## KVO₂(OH)₂ (space group #19), compare: mixture
DFT (LDA) results
calculated E_g (LDA): 3.61 eV

## K₃Bi₄Te₈ (space group #164), compare: mixture
DFT (LDA) results
calculated E_g (LDA): 0.00 eV

## Os₄B₅ (space group #194), compare: mixture
DFT (LDA) results
calculated E_g (LDA): 0.00 eV

## Mo₅SiSb₂ (space group #140), compare: mixture
DFT (LDA) results
calculated E_g (LDA): 0.00 eV